Calculated properties

With PET-OMat-S (machine-learned potential), we obtain for In4Al3Sb3As4 (R3m, #160) an elastic constant C44 of 22.32 GPa, a Poisson's ratio (Hill average) of 0.278, a Vickers hardness (empirical estimate) of 3.703 GPa, a longitudinal speed of sound in a polycrystal of 4.072 km/s, a transverse speed of sound in a polycrystal of 2.257 km/s and an elastic Debye temperature of 241.7 K.